{"formula": "LaO₈Y₃", "sg": "Cm", "xc": "DFT (PBEsol)", "formation energy per atom [eV per atom]": -2.97}
{"formula": "InMoZr₂", "sg": "P4/mmm", "xc": "hybrid DFT (HSE06)", "B0 [GPa]": 125}
{"formula": "NbTa₃", "sg": "Immm", "case": "8 GPa", "xc": "DFT (r2SCAN)", "atomic volume [A^3/atom]": 17.4}
{"formula": "GeKP", "sg": "P3m1", "xc": "PET-MAD-S 1.6+D3(BJ) (machine-learned potential)", "C44 [GPa]": 28.88, "VRH Poisson's ratio": 0.221, "longitudinal sound velocity vl (polycrystalline) [km s⁻¹]": 5.005, "transverse sound velocity vt of the polycrystalline aggregate [km s⁻¹]": 2.994, "θD from elastic constants [K]": 339.3}